Computed values

Formula & Space group & Functional & Volume per atom [Å3/atom] \\
\hline
D022 titanium trialuminide & I4/mmm & PBE & 15.9 \\
K2TaNbO6 & R3m & SevenNet-l3i5 (machine-learned potential) & 13.4 \\